Calculated properties

RbNaH2Cl4 (I422) / PBEsol+D3(BJ) / mean electron mass 0.44 electron masses
trigonal LuZrSbO6 (No. 149) / r2SCAN+D3(BJ) / mean electron mass 0.49 electron masses
Cs2Li4AsSb (Pmm2) / TASK / mean electron mass 0.35 electron masses
Be4Br6ICl (P1) / rVV10 / mean electron mass 0.34 electron masses
rhombohedral manganese hafnium fluoride (MnHfF6) (No. 148) / r²SCAN (remark: doubtful) / mean electron mass 1.81 electron masses
La4Ti4SiGeO18 (Cm) / HISS (remark: doubtful) / mean electron mass 2.03 electron masses
monoclinic SrSn2Br5Cl (No. 8) / r²SCAN / mean electron mass 0.80 electron masses
rhombohedral barium lanthanum tantalum sulfide (Ba2LaTaS6) (No. 148) / r²SCAN / mean electron mass 0.48 electron masses
Al5P2Sb3 (Imm2) / mTASK (remark: doubtful) / mean electron mass 0.41 electron masses
monoclinic Mg4S2SeTe (No. 8) / HSE06 / mean electron mass 0.29 electron masses
trigonal BeCd3SeTe3 (No. 156) / TASK / mean electron mass 0.18 electron masses
orthorhombic NaCd2InSe2S2 (No. 42) / PBEsol / mean electron mass 0.14 electron masses